Calculated properties

* CaAcAgTe3 (space group P2_1/m), Mn substitutional on Ca, in the growth that favours it most: r2SCAN+rVV10 with HSE06 band edges (remark: further charges may be stable) formation energy with Fermi level at valence band top (charge +1) 0.56 eV, formation energy with Fermi level at valence band top (charge 0) 0.36 eV
* Sc3Au2In (space group P4/mmm): r2SCAN meta-GGA field gradient Vzz (Au) 3.32 ×10²¹ V/m², field gradient's asymmetry (Au) 0.00, quadrupole coupling size (Au) 44.0 MHz, highest NQR line (Au) 22.0 MHz
* Sr2IrZn7 (space group P-4m2), 193Ir Mössbauer parameters: r2SCAN meta-GGA quadrupole splitting (Ir) -0.72 mm/s, field gradient Vzz (Ir) -4.65 ×10²¹ V/m², field gradient's asymmetry (Ir) 0.00
* CaBi2O4 (space group C2/m), Cl substitutional on O, site 4i at 0.37 0 0.04, in the growth that favours it most: r2SCAN with HSE06 band edges (remark: further charges may be stable) formation energy with Fermi level in mid gap 0.62 eV
* NbV3Ru4 (space group P4/mmm): r2SCAN with spin–orbit coupling magnetic anisotropy constant -0.018 MJ/m³, magnetic anisotropy energy -0.013 meV per magnetic atom
* BaMgPt2Ga2 (space group P-3m1): r2SCAN meta-GGA field gradient Vzz (Pt) 15.2 ×10²¹ V/m², field gradient's asymmetry (Pt) 0.00
* C15 TaV2 (space group Fd-3m), neutral Ta vacancy, Ta-rich: r2SCAN meta-GGA (remark: ends as V on Ta's site beside a vacancy of V) change of net moment 0.3 μB
* Na3Hg2PdO6 (space group C2/m): HSE06 hybrid DFT theoretical band gap 0.4 eV
* UH12C8O6 (space group P-1): r2SCAN+rVV10 and r2SCAN hole polaron mass 4.6 m_e
* monolayer BiOI on W(111): r2SCAN+rVV10 with HSE06 band edges (remark: the sheet didn't stay whole; this method failed a lab check: a barrier's change between two contacts, against spectra) electron barrier -0.745 eV
* Cs2Tl2Se3 (space group C2/m): r2SCAN+rVV10 shifted to the HSE06 gap onset of direct absorption at 10 per μm 1.16 eV, efficiency of an ideal solar cell 0.5 μm thick by direct absorption 16.2 %
* K2MnH5 (space group P4/mmm): r2SCAN with spin–orbit coupling orbital moments (spins along c, Mn) -0.006 μB, orbital moments (spins along a, Mn) 0.008 μB